Computed values

formula	system	method	remark	Zn 2p3/2 BE (vs. E_vac of the adsorbate-free surface, one-point calibration to experiment) [eV]
hydroxylated wurtzite ZnO(0001) (5.6 bridging OH/nm²)	surface Zn atom (bonded to 3 O, and to F of the adsorbate; 1.2 Å below the adsorbate-free surface's top heavy atom) beside reacted HF (split into F (on Zn) and H (on O)), at a coverage of 0.92/nm²	PBEsol ΔSCF on r2SCAN+rVV10 geometries	its lab check passed, but had no case like this; the slab has an unscreened polarization field; the slab's own field lowers the top's lines by roughly 0.2 eV against the substrate's; its calibration, in a metal, may not carry over; other products may be lower	1024.23